With B2GP-PLYP-D3(BJ)//ωB97X-D3(BJ), we obtain for the gas-phase ion-pair formation e⁻ + Ge(allyl)Me3 → Ge(allyl)Me2⁺ + CH3⁻ + e⁻ (remark: not checked against measurements) a 0 K thermochemical threshold energy of 9.45 eV.
Calculations on an O atom (bonded to 1 In and 2 Ga; 2.85 Å from the defect) at an O vacancy (charge 0; the missing O was bonded to 2 In, 1 Ga and 1 Zn; nearest metals Zn at 1.5 Å, In at 1.9 Å, Ga at 2.1 Å, In at 3.0 Å and Ga at 3.6 Å) in a-InGaZnO$_{4}$ model prepared by cooling at 3 K/ps with HSE06 on r2SCAN geometries (remark: such values missed their lab check; a learned potential made the glass; includes a lasting rearrangement of the glass) yield a ¹⁷O quadrupolar coupling constant C_Q of 4.52 MHz.
With B2GP-PLYP-D3(BJ)//ωB97X-D3(BJ), we obtain for the gas-phase dissociative ionization e⁻ + APTES → CH3CH2OSi(CH2CH2CH2)(OCH2CH3)2⁺ (rearranged) + NH2 + 2 e⁻ (parent molecule: (3-aminopropyl)triethoxysilane) (remark: not checked against measurements) a 0 K thermochemical threshold energy of 9.06 eV.
Calculations on the etch step (*Si)SiBr3 + Br(g) → *Si• + SiBr4(g) (Br• breaking the last Si-Si back bond) on Si(111), with one H on each top Si atom (1.15 nm² cell) with HSE06-D3(BJ)//r2SCAN+rVV10 with a CCSD(T) cluster correction (remark: not checked against measurements; without the halogen atom's spin-orbit coupling) yield a pre-reaction adsorption energy, negative for a bound state of -0.15 eV and an energy change of reaction, separated reactants to products after desorption of -0.57 eV.
With LAK, we obtain for orthorhombic Y$_{2}$Pt [Pnma, orthorhombic] (crystal structure from r2SCAN, cell edges b, a, c in order of increasing length) an areal ballistic conductance for transport normal to the (001) plane of 0.330 ×10¹⁵ S/m², an areal ballistic conductance for transport normal to the (100) plane of 0.242 ×10¹⁵ S/m², an areal ballistic conductance for transport normal to the (010) plane of 0.431 ×10¹⁵ S/m², an areal ballistic conductance for transport normal to the (110) plane of 0.384 ×10¹⁵ S/m², an areal ballistic conductance for transport normal to the (101) plane of 0.279 ×10¹⁵ S/m² and an areal ballistic conductance for transport normal to the (011) plane of 0.409 ×10¹⁵ S/m².
Calculations on c-Si (Fd-3m) containing 1.5×10²¹ B atoms per cm³ on lattice sites (3.12 at.%) (periodically repeated neutral dopants, lattice constants fixed at the undoped r2SCAN values, no SOC) with LAK on r2SCAN geometries (remark: the same calculation in HSE06 missed its lab check) yield a calculated Δ(E$_{C}$ − E$_{V}$) of the pristine host with the same density p of jellium-compensated holes of 0.032 eV, a hole effective mass from the plasma frequency (undoped host in jellium, same p) of 0.411 m0 and a bare plasma energy of the undoped host with the same number of holes in jellium of 2.28 eV.
Calculations on the 180° domain wall on (010) in polar orthorhombic (Pca21) ZrO2 (with the tetragonal pattern reversed and the polar layers shifted by half a cell, at -3% biaxial strain across the polar axis) with HSE06 on r2SCAN+rVV10 geometries (remark: not checked against measurements; the cell's two walls differ) yield a wall energy of 216.7 mJ/m² and a barrier to translate the whole wall by one step with each O remaining in its original cation tetrahedron of 171.0 mJ/m².
With HSE06 on r2SCAN geometries, we obtain for the recoil ejection of Hf from the surface of fluorinated monoclinic HfO2(001), with 7.6 bridging F per nm² (kick along the outward normal to the Hf atom, which has 4 Hf-O and 2 Hf-F bonds to the surface and lies 1.13 Å below the highest atom, 1.06 nm² cell at 0 K) (remark: not checked against measurements) an energy required to fully detach neutral Hf without re-optimisation of any atomic positions of 25.63 eV.